DFT results

Interstitial arsenic in Si (ground-state configuration in each charge state) was studied in r2SCAN, where its lowest of the three principal elastic dipole components, charge -1, Fermi level pinned to the VBM (positive = lattice dilation) equals 3.5 eV, its second-largest principal value of the elastic dipole tensor Pij at q = -1 with the Fermi level at the valence band edge (positive sign for expansion) equals 6.0 eV and its highest elastic dipole principal value for the defect with charge -1, Fermi level at the top of the valence band (expansion positive) equals 23.5 eV.

Within transition-state theory on PBE0-D3(BJ), the gas-phase reaction GaMe2(NHMe) → GaHMe2 + HN=CH2 (remark: not checked against measurements; the saddle lies below the separated products) is found to have a log10(k∞/s⁻¹) at 200 °C of -5.3, a log10(k∞/s⁻¹) at 300 °C of -2.1 and a log10(k∞/s⁻¹) at 400 °C of 0.1.